Simulation summary

When SiO$_2$ (space group P3$_1$21) (trigonal α-quartz lattice, 1D strain along the (10$\bar{1}$0) plane normal, transverse lattice vectors frozen) is calculated with HSE06 on r2SCAN geometries (remark: not checked against measurements), the theoretical strength in uniaxial strain estimated at the r2SCAN peak-stress strain is 54.8 GPa.
When InP (space group F$\bar{4}$3m) (uniaxial deformation normal to the (110) planes, Poisson effect suppressed) is calculated with RPBE (remark: not checked against measurements), the ideal strength under uniaxial strain (first maximum of the true stress) is 10.5 GPa and the engineering strain at the peak of the tensile stress–strain curve is 24 %.